Simulation summary

| Crystal | Space group | Case | Method | Result |
|---|---|---|---|---|
| magnesium zinc sulfide MgZn$_2$S$_3$ | P31m, no. 157 | chlorine substituting for sulfur (next to 4 Zn), 1/18 substitution | hybrid DFT (HSE06) | calculated widest band gap in the vicinity of the Fermi level 3.167 eV; total magnetic moment per cell 1 Bohr magnetons; maximum site-projected spin moment 0.040 Bohr magnetons |
| WSn$_3$S$_4$Se$_4$ | R3m, no. 160 | chlorine substituting for sulfur (next to 3 Sn), 1/8 substitution | DFT (r2SCAN) | substitutional energy -1.33 eV |